DFT results

PET-OMAD-S (machine-learned potential) gives beryllium gallium aluminum selenide (BeGaAlSe4) (I-4) a bulk modulus of 48 GPa. r²SCAN predicts that Pb7Ge4Si (P3m1) has a density of 7.399 g/cm³, an average nearest-neighbor distance of 2.743 Å, a cell length a of 4.283 Å, a length of lattice vector c of 24.99 Å and a mean Pb-site bond distance (CN = 4) of 2.950 Å. HISS+SOC gives strontium disilicide (P63mc) a computed energy gap of 0.0 eV. Measurements on SrSi2 (SrSi2 type, P4332) find a band gap of 0.04 eV (thermal gap from carrier density at 180-300 K, Hall carrier density). PET-OMat-S+D3(BJ) (machine-learned potential) predicts that Cd2SSe4Zn3 (R3m) has a heat of formation of -0.6 eV/atom. PBEsol predicts that BaZnAl3 (I4mm) has a bulk modulus of 57 GPa. optPBE-vdW predicts that PdAl2 intermetallic (Fm-3m) (ε_biax = +2.4% in the (001) plane) (remark: without LO-TO splitting) has a maximum zone-center phonon frequency (no LO-TO splitting) of 286 cm^-1. r²SCAN gives potassium barium strontium iodide (K2BaSrI6) (R3) (ε_biax = -0.5% in the (0001) plane) a static dielectric constant of 6. SevenNet-0 (machine-learned potential) predicts that molybdenum monoarsenide (P-6m2) (-1% strain applied along the [0001] axis) has a strain energy of 0.826 meV per atom and a uniaxial stress (tension positive) of -1.635 GPa.